Calculated properties

the gas-phase dissociative ionization e⁻ + BF(OH)2 → BF(OH) + OH⁺ + 2 e⁻
functional: PBE0-D3(BJ)//ωB97X-D3(BJ)
remark: not checked against measurements
thermodynamic energy threshold E$_{thr}$ at 0 K: 19.12 eV

clean TiN (100) facet, reaction [C2H3O2]* + Mo(NtBu)2(NMe2)2 → NMe2* + [C2H3O2]Mo(NtBu)2(NMe2)* (Mo(NtBu)2(NMe2)2 = bis(tert-butylimido)bis(dimethylamido)molybdenum) at a full inhibitor layer of acetic acid (bound by AcOH → C2H3O2* + ½ H2; 5.6 per nm²), surface cell area 1.78 nm²
functional: rev-vdW-DF2//r²SCAN+rVV10
remark: not checked against measurements; from a constrained structure, not a true saddle
energy of the transition state with respect to the separated reactants: 3.74 eV

monoclinic (P21/c) Hf0.5Zr0.5O2 with Ge on 6.25% of the cation sites, clamped to the polar phase's (111) plane at -2% biaxial strain, in its own lowest orientation, one quasi-random Hf15Zr15Ge2O64 cell
functional: r²SCAN
remark: not checked against measurements; the monoclinic phase is strongly distorted
⟨ε^S⟩, static relative permittivity: 21.0
strain-clamped static permittivity along the film normal, long axis at ~55° and twofold axis at ~55° to the normal, normal within its acute angle: 19.6
mean optical dielectric constant: 4.67
minimum principal static dielectric constant (clamped, constant strain): 15.6
intermediate principal static κ at fixed strain: 21.0
highest principal static relative permittivity at constant strain: 26.4

TaCl$_5$/Si$_{0.5}$Ge$_{0.5}$(100) with OH bonded to the dimer Si and H bonded to the dimer Ge, alternating from side to side along the row, coverage 0.82 × 10¹⁴ cm⁻², molecular state
functional: ωB97M-V//r²SCAN+rVV10
remark: not checked against measurements; one random arrangement of the alloy
binding energy to the surface (negative if bound): -1.51 eV